monoclinic As3 Cd2 Ge2 P1 (C2, monoclinic) / r²SCAN+D3(BJ) / directional harmonic mean hole mass ⟨1/m_h*⟩⁻¹ 0.070 m_e
beta-oxygen, ε_biax = +2% in the (0001) plane / HSE06+D3 (remark: doubtful) / directional harmonic mean hole mass ⟨1/m_h*⟩⁻¹ 5.101 m_e
Ag2ZnCl4 (Ama2) / PBEsol / directional harmonic mean hole mass ⟨1/m_h*⟩⁻¹ 2.363 m_e / energy relative to the ordered I-4 structure 33.39 meV atom⁻¹
orthorhombic strontium stannate (Imma, orthorhombic), ε_biax = +1% in the (100) plane / mBJ (remark: doubtful) / directional harmonic mean hole mass ⟨1/m_h*⟩⁻¹ 1.886 m_e